Simulation summary

BEEF-vdW predicts that the (110) surface of ScZrRuCo (F-43m) (8.9 Å film) has an electron work function of 4.23 eV.